With PET-MAD-S 1.6 (machine-learned potential), we obtain for Cd2InN (space group Cmcm) (remark: doubtful: it relaxed to a cell whose proportions differ from the given one's by over 8%) a lowest optical phonon frequency at Γ (imaginary shown as negative) of -25.58 cm-1. With DFT-PBEsol, we obtain for an isolated sheet of Mo1 Re1 Se4 a work function of 4.4 eV. With GLLB-SC, we obtain for Si (space group I-43m, no. 217) (0.5 GPa) an average electron effective mass of 0.52 m_e. Experimentally, Si (phase not stated) at ambient pressure has an electron mass of 0.19 m_e (light electrons (smaller of two masses)). With PET-OMat-S (machine-learned potential), we obtain for Ag1 Cl5 K4 (space group Immm, no. 71) a heat of formation of -1.8 eV per atom. With DFT (LDA), we obtain for orthorhombic NiGe (space group Pnma) (+2.25% shear strain between [001] and [010]) a strain energy of 1.906 meV per atom and a shear stress of 2.085 GPa. With PET-OMat-S (machine-learned potential), we obtain for TaVN2 (space group P3m1) (remark: doubtful: it relaxed to a cell whose proportions differ from the given one's by over 8%) a bulk elastic modulus of 221 GPa. With DFT-PBEsol, we obtain for Al4 Tb1 Y1 (space group P6/mmm, no. 191) (biaxially strained by -2.4% in the (11-20) plane) an ε⊥ (normal to the (11-20) plane) of 1.170 %. With DFT-PBEsol, we obtain for Mn3Co3Pt2 (space group P-4m2) (+1% uniaxial strain along [001]) a magnetization M of 1.8 μ_B/atom.